Calculated properties

Compound & Space group & System & Theory & Remark & Result \\
\hline
NiLaMg$_2$Ba & P4/mmm & - & SevenNet-l3i5 (machine-learned potential) & - & VRH shear modulus G 11.65 GPa; Hill-averaged Young's modulus 31.22 GPa; C11 51.46 GPa; C12 13.62 GPa; C13 20.90 GPa; C33 94.29 GPa \\
PtCoAl & P63/mmc & - & DFT-HSE06 & doubtful & VRH shear modulus G 77.97 GPa; Hill-averaged Young's modulus 201.9 GPa; Poisson's ratio (Voigt–Reuss–Hill average) 0.295; aggregate compressional wave velocity V$_P$ 4.827 km/s; transverse wave speed c$_T$ in a polycrystalline solid 2.603 km/s; Debye temperature from elastic constants 363.2 K \\
W$_3$CAs & Cmcm & - & PET-OMAD-S (machine-learned potential) & doubtful: the cell is unstable against strain in DFT & VRH shear modulus G 39.79 GPa; Hill-averaged Young's modulus 113.1 GPa; Poisson's ratio (Voigt–Reuss–Hill average) 0.421; aggregate compressional wave velocity V$_P$ 4.322 km/s; transverse wave speed c$_T$ in a polycrystalline solid 1.592 km/s; Debye temperature from elastic constants 225.9 K \\
FeRbF$_6$ & R$\bar{3}$ & - & DFT-r2SCAN & - & VRH shear modulus G 9.66 GPa; Hill-averaged Young's modulus 24.78 GPa; C11 38.35 GPa; C12 10.52 GPa; C13 6.45 GPa; C33 47.24 GPa \\
ZnCu$_2$GeS$_2$Te$_2$ & C2 & - & SevenNet-l3i5 (machine-learned potential) & - & VRH shear modulus G 18.88 GPa; Hill-averaged Young's modulus 51.18 GPa; Poisson's ratio (Voigt–Reuss–Hill average) 0.356; aggregate compressional wave velocity V$_P$ 4.018 km/s; transverse wave speed c$_T$ in a polycrystalline solid 1.902 km/s; Debye temperature from elastic constants 223.3 K \\
FePdCo$_4$ & Pmm2 & - & MACE-MPA-0 (machine-learned potential) & - & VRH shear modulus G 76.97 GPa; Hill-averaged Young's modulus 200.3 GPa; Poisson's ratio (Voigt–Reuss–Hill average) 0.301; aggregate compressional wave velocity V$_P$ 5.446 km/s; transverse wave speed c$_T$ in a polycrystalline solid 2.904 km/s; Debye temperature from elastic constants 421.1 K \\
PbBaO2 & P4/mmm & on the lattice of BaCaO2 & MACE-MPA-0 (machine-learned potential) & - & VRH shear modulus G 41.34 GPa; Hill-averaged Young's modulus 110.5 GPa; C11 152.1 GPa; C12 103.3 GPa; C13 69.96 GPa; C33 227.1 GPa \\
Cr$_5$Ta$_3$ & P4/mmm & - & MACE-MPA-0 (machine-learned potential) & - & VRH shear modulus G 83.15 GPa; Hill-averaged Young's modulus 223.0 GPa; C11 418.4 GPa; C12 142.4 GPa; C13 155.7 GPa; C33 365.3 GPa \\
CaPdCl4 & I4/mcm & - & MACE-MPA-0 (machine-learned potential) & - & VRH shear modulus G 13.13 GPa; Hill-averaged Young's modulus 35.17 GPa; C11 45.19 GPa; C12 34.78 GPa; C13 24.41 GPa; C33 73.96 GPa \\
Cu$_3$SrGe$_4$O$_{12}$ & Im$\bar{3}$ & - & DFT-r2SCAN & - & VRH shear modulus G 136.9 GPa; Hill-averaged Young's modulus 342.4 GPa; C12 133.6 GPa; C44 133.5 GPa; highest spin moment of any atom 0.660 Bohr magnetons; transverse wave speed c$_T$ in a polycrystalline solid 4.565 km/s \\
CdPt$_2$Sc & P4/mmm & - & MACE-MPA-0 (machine-learned potential) & - & VRH shear modulus G 44.95 GPa; Hill-averaged Young's modulus 121.5 GPa; C11 162.8 GPa; C12 141.1 GPa; C13 103.8 GPa; C33 200.8 GPa \\
MoHfCN & P3m1 & - & PET-OMat-S (machine-learned potential) & - & VRH shear modulus G 139.2 GPa; Hill-averaged Young's modulus 356.2 GPa; C11 449.4 GPa; C12 148.0 GPa; C13 163.4 GPa; C33 605.1 GPa \\